First-principles data

HSE predicts that CoTi (Pnma) has a density of states within about 0.2 eV of the Fermi energy of 0.621 states/eV per atom.